crystal; space group; functional; remark; result
Sc₂O₃ (100) (Ia3̄) on top of SrTe (100) (Fm3̄m); -; r2SCAN+rVV10 with HSE06 band edges; -; "E_v(Sc₂O₃) - E_v(SrTe) -3.03 eV; E_c(Sc₂O₃) - E_c(SrTe) 0.456 eV"
HfS2 on SnS; -; HSE06 with r2SCAN's spin-orbit shift; -; "calculated bandgap of SnS 2.13 eV; calculated bandgap of HfS₂ 2.01 eV"
MgB2O4; C2/c; HSE06 with spin-orbit coupling where it matters, over all directions; -; conduction-band effective mass 0.58 m_0
CdSe/Hg0.1875Cd0.8125Se on CdSe(001); -; HSE06 + spin-orbit coupling; -; "E_c(Hg₀.₁₈₇₅Cd₀.₈₁₂₅Se) - E_c(CdSe) -0.226 eV; E_v(CdSe) - E_v(Hg₀.₁₈₇₅Cd₀.₈₁₂₅Se) -0.125 eV; calculated bandgap of CdSe 1.39 eV; calculated bandgap of Hg₀.₁₈₇₅Cd₀.₈₁₂₅Se 1.04 eV"
TaN on InGaAs2(001); -; r2SCAN with HSE06 band edges; "this method failed a lab check: a barrier's change between two contacts on one III–V crystal; this method failed a lab check: a barrier's change between two nitrides or other such compounds on Si or Ge"; "n-SBH -0.0283 eV; p-SBH 0.547 eV"
PtTeS/MoTeSe heterobilayer; -; r2SCAN+rVV10 with HSE06 band edges; this method failed a lab check: barrier for holes; E_v(MoTeSe) - E_v(PtTeS) 0.553 eV
ScAlN₂ (010) (Pmc2₁) [wurtzite (10-10)] deposited on BaSnO₃ (110) (Pm3̄m); -; r2SCAN+rVV10; -; "W_sep 1.72 J/m²; shortest interatomic distance across the interface 2.18 Å; interface dipole potential step ΔV -0.997 eV"
CaO₂ (001) (I4/mmm) on top of PbSe (100) (Fm3̄m); -; r2SCAN+rVV10 with HSE06 band edges; -; "E_v(CaO₂) - E_v(PbSe) -2.15 eV; E_c(CaO₂) - E_c(PbSe) 2.65 eV"